Compound	Space group	Case	Method	Remark	Isotropic ¹⁷⁷Hf hyperfine coupling a [MHz]	Axial ¹⁷⁷Hf hyperfine coupling b (A∥ = a + 2b) [MHz]
baddeleyite-type hafnium dioxide	-	pair made of fluorine in an interstitial position and a sulfur-on-oxygen substitution, charge 0, spin 1/2, on the O site with 3 Hf at a mean 2.08 Å, about C1 symmetry, nucleus: Hf with 7 O at 2.10 to 2.25 Å and 1 S at 2.55 Å, 2.55 Å from the atom with the most spin	hybrid DFT (HSE06)	this charge is never the stable one; the isotropic part lacks core polarization	-11.4	0.58
HfZrO4	Pc	La on Zr's site next to interstitial H, polar orthorhombic phase, Hf and Zr in alternate (001) planes, charge +1, spin 1/2, about C1 symmetry, nucleus: Hf with 7 O at 2.02 to 2.34 Å, 2.08 Å from the atom with the most spin	hybrid DFT (HSE06)	a lower, rearranged state exists; the isotropic part lacks core polarization	-24.5	-0.99
zircon-type hafnium(IV) silicate	-	copper-on-hafnium substitution, charge 0, spin 3/2, about Cs symmetry, nucleus: Hf with 8 O at 2.08 to 2.27 Å, 3.85 Å from the atom with the most spin	DD-PBE0 on HSE06 geometries	hardly checked against measurements for such a metal; a lower, rearranged state exists; the ground state is unsure; the isotropic part lacks core polarization	-5.80	-0.16
monoclinic ZrO2	P21/c	Hf on Zr's site next to interstitial O, charge -1, spin 1/2, about C1 symmetry, nucleus: Hf with 7 O at 2.05 to 2.26 Å, part of the defect, 3.23 Å from the atom with the most spin	DD-PBE0 on HSE06 geometries	this charge is never the stable one; the isotropic part lacks core polarization	-10.2	-0.37
beta-Si3N4	P63/m	Hf on Si's site next to Si on N's site, charge -2, spin 1/2, on the N site with 3 Si at a mean 1.74 Å, about C1 symmetry, nucleus: Hf with 4 N at 2.07 to 2.93 Å, part of the defect, 2.78 Å from the atom with the most spin	DD-PBE0 on HSE06 geometries	the isotropic part lacks core polarization	66.2	8.63